## OH-terminated α-cristobalite SiO2(101) with 4.9 single Si-OH groups per nm², band of the antisymmetric Si-O stretch of O bonded to two Si (one mode per cell) at the reacting site before the step O-SiMe3* + Al2Me6 → O-Al2Me5* + SiMe4 (earlier: SiMe3(NMe2) binds at O-H and loses NMe2 as HNMe2), simulation cell of 1.6 nm²
DFT-PBEsol results
remark: such values missed their lab check in r2SCAN+rVV10
harmonic wavenumber: 1055 cm⁻¹